Computed values

| crystal | symmetry | system | theory | displacement of Mn from the lattice site [Å] |
|---|---|---|---|---|
| zinc-blende GaAs | F-43m, No. 216 | Mn on the Ga site (MnGa), defect charge -1, spin magnetic moment 5 μ_B | r2SCAN | 0.00 |
| wurtzite GaN | P6_3mc, No. 186 | Mn on the Ga site (MnGa), defect charge -1, spin magnetic moment 5 μ_B | r2SCAN | 0.01 |